Simulation summary

We ran r²SCAN+U on BaTbMn2O5 (P4/nmm) and found that its mean Bader charge (Ba) is 1.56 e, its mean Bader charge (Tb) is 2.20 e, its mean Bader charge (Mn) is 1.58 e and its mean Bader charge (O) is -1.38 e. When Au$_{8}$Cu$_{2}$Mg (C2/m, no. 12) is calculated with DFT (r2SCAN), the mean Bader charge (Mg) is 1.66 e, the mean Bader charge (Cu) is 0.40 e and the mean Bader charge (Au) is -0.31 e. We ran DFT (r2SCAN) on ordered In$_{1.5}$Ga$_{0.5}$O$_{3}$ (Cmc2$_{1}$, no. 36) and found that its mean Bader charge (In) is 1.98 e, its mean Bader charge (Ga) is 1.87 e and its mean Bader charge (O) is -1.30 e. We ran r²SCAN+rVV10 on ThK$_{3}$Cl$_{7}$ (Cm, no. 8) and found that its mean Bader charge (K) is 0.87 e, its mean Bader charge (Th) is 2.64 e and its mean Bader charge (Cl) is -0.75 e. We ran DFT (r2SCAN) on MnBPO (Pmc21) and found that its mean Bader charge (Mn) is 1.08 e, its mean Bader charge (B) is 1.59 e, its mean Bader charge (P) is -1.06 e and its mean Bader charge (O) is -1.60 e. When TiSc$_{5}$C$_{4}$ (C2/m, no. 12) is calculated with DFT (r2SCAN), the mean Bader charge (Ti) is 1.80 e and the mean Bader charge (C) is -2.15 e. When In$_{2}$ZnY$_{2}$ (Amm2, no. 38) is calculated with DFT (r2SCAN), the mean Bader charge (Y) is 1.45 e, the mean Bader charge (Zn) is -0.76 e and the mean Bader charge (In) is -1.07 e. When ZrF$_{4}$·3H$_{2}$O (P$\bar{1}$, no. 2) is calculated with r²SCAN+rVV10, the mean Bader charge (Zr) is 2.87 e, the mean Bader charge (O) is -1.27 e, the mean Bader charge (H) is 0.66 e and the mean Bader charge (F) is -0.76 e. We ran DFT (r2SCAN) on Pt2Ge3 (P21/m) and found that its mean Bader charge (Pt) is -0.81 e and its mean Bader charge (Ge) is 0.54 e. When Na4PaNp3N8 (R-3m) is calculated with DFT (r2SCAN), the mean Bader charge (Na) is 0.84 e, the mean Bader charge (Pa) is 2.50 e, the mean Bader charge (Np) is 2.20 e and the mean Bader charge (N) is -1.56 e. When HfKRbO$_{3}$ (C2/c, no. 15) is calculated with DFT (r2SCAN), the mean Bader charge (Rb) is 0.85 e, the mean Bader charge (K) is 0.83 e, the mean Bader charge (Hf) is 2.54 e and the mean Bader charge (O) is -1.40 e. We ran DFT (r2SCAN) on La$_{3}$Ca$_{2}$Ge$_{3}$ (P6$_{3}$/mcm, no. 193) and found that its mean Bader charge (Ca) is 1.31 e, its mean Bader charge (La) is 1.27 e and its mean Bader charge (Ge) is -2.13 e. When C$_{32}$H$_{36}$Al$_{2}$Cl$_{2}$CrN$_{2}$S$_{2}$ (P$\bar{1}$, no. 2) is calculated with r²SCAN+rVV10, the mean Bader charge (N) is -1.45 e, the mean Bader charge (H) is 0.02 e, the mean Bader charge (Cr) is 1.33 e, the mean Bader charge (Al) is 2.37 e, the mean Bader charge (C) is -0.08 e and the mean Bader charge (S) is 0.15 e. We ran DFT (r2SCAN) on Rh$_{5}$Zr$_{2}$As (Pbam, no. 55) and found that its mean Bader charge (Zr) is 1.75 e, its mean Bader charge (Rh) is -0.67 e and its mean Bader charge (As) is -0.17 e. We ran DFT (r2SCAN) on Zn$_{7}$Pt$_{3}$Pd (Cmcm, no. 63) and found that its mean Bader charge (Pd) is -0.49 e, its mean Bader charge (Pt) is -0.89 e and its mean Bader charge (Zn) is 0.45 e. We ran r²SCAN+rVV10 on TiCs$_{2}$Br$_{4}$Cl$_{2}$ (C2/m, no. 12) and found that its mean Bader charge (Cs) is 0.86 e, its mean Bader charge (Ti) is 2.01 e, its mean Bader charge (Br) is -0.61 e and its mean Bader charge (Cl) is -0.65 e. When In$_{2}$RuSc$_{2}$ (I4/mmm, no. 139) is calculated with DFT (r2SCAN), the mean Bader charge (Sc) is 1.43 e, the mean Bader charge (Ru) is -1.93 e and the mean Bader charge (In) is -0.46 e. We ran DFT (r2SCAN) on BiPd$_{6}$Te (P4/mmm, no. 123) and found that its mean Bader charge (Pd) is -0.15 e, its mean Bader charge (Bi) is 0.70 e and its mean Bader charge (Te) is 0.22 e. We ran r²SCAN+rVV10 on La$_{5}$SrTe$_{8}$ (I$\bar{4}$, no. 82) and found that its mean Bader charge (Sr) is 1.45 e, its mean Bader charge (La) is 1.67 e and its mean Bader charge (Te) is -1.22 e. When C$_{12}$H$_{12}$BiCl$_{3}$N$_{2}$ (P$\bar{1}$, no. 2) is calculated with r²SCAN+rVV10, the mean Bader charge (N) is -1.37 e, the mean Bader charge (H) is 0.08 e, the mean Bader charge (C) is 0.17 e, the mean Bader charge (Bi) is 1.76 e and the mean Bader charge (Cl) is -0.65 e. When Sc2Hf4In3N3 (C2/c) is calculated with DFT (r2SCAN), the mean Bader charge (Sc) is 1.54 e, the mean Bader charge (Hf) is 1.51 e, the mean Bader charge (In) is -1.01 e and the mean Bader charge (N) is -2.03 e. When Li$_{3}$FeCO$_{7}$P (P2$_{1}$/m, no. 11) is calculated with r²SCAN+U, the mean Bader charge (Li) is 0.91 e, the mean Bader charge (Fe) is 1.51 e, the mean Bader charge (C) is 2.35 e, the mean Bader charge (P) is 3.87 e and the mean Bader charge (O) is -1.50 e. When Sn5As4S (I4/mmm) is calculated with DFT (r2SCAN), the mean Bader charge (Sn) is 0.80 e, the mean Bader charge (As) is -0.74 e and the mean Bader charge (S) is -1.03 e. When Au$_{2}$TlRbSe$_{2}$ (Amm2, no. 38) is calculated with r²SCAN+rVV10, the mean Bader charge (Rb) is 0.80 e, the mean Bader charge (Tl) is 0.56 e, the mean Bader charge (Au) is -0.13 e and the mean Bader charge (Se) is -0.56 e.